Crystal & System & Method & Remark & Kr projectile depth at deepest penetration (from the topmost host atom, positive downward) [angstrom] & Nearest approach of the impinging particle to any fluorine atom [angstrom] & Nearest approach of the impinging particle to any silicon atom [angstrom] \\
\hline
(100) surface of silicon, initially bare with p(2×2) buckled dimers, after addition of 13.5 fluorine atoms per square nanometer & one impact of a neutral 25 eV Kr atom, normal incidence, b(F) = 0.72 Å and b(Si) = 1.81 Å, with F 1.0 Å above and Si 0.2 Å below the top, T_s = 0 K & r2SCAN molecular dynamics & one trajectory, not a mean & 0.83 & 1.78 & 2.68 \\